{"compound": "orthorhombic Sb3AsS6", "space_group": "Pmc2_1", "method": "r2SCAN+rVV10", "binding energy of the lowest excitonic state corrected for screening by lattice polarisation [eV]": 0.00307, "radius of the lowest-energy exciton including ionic screening [Å]": 40.5, "phonon energy at which the cumulative ionic screening reaches 90% of its total [meV]": 39, "relative decrease in exciton binding energy from phonon screening (lowest exciton, direct or indirect) [%]": 92}